Crystal, Case, Method, Remark, Transition-state energy (relative to the separated reactants) [eV], Activation barrier (from the adsorbed state) [eV], "Shift of the transition-state energy by the inhibitor (inhibited less uninhibited surface, each at its best site) [eV]"
a-SiO2 with a surface OH coverage of 4.1 per nm², "reaction Ru(PhEt)(Et-chd) → Ru(PhEt)* + Et-chd (Ru(PhEt)(Et-chd) = (1-ethyl-1,4-cyclohexadiene)(ethylbenzene)ruthenium) at a full inhibitor layer of (dimethylamino)trimethylsilane (bound by SiMe3(NMe2) + H* → SiC3H9* + C2H7N; 2.8 per nm²), less one molecule per cell,, slab cell with a surface area of 1.45 nm²", optB88-vdW//r2SCAN+rVV10, "not checked against measurements; from a constrained structure, not a true saddle; one patch of a glass that a learned potential made; the constraint may raise the top; the slab has a lower form; the top is only rough", 2.01, 3.16, 2.03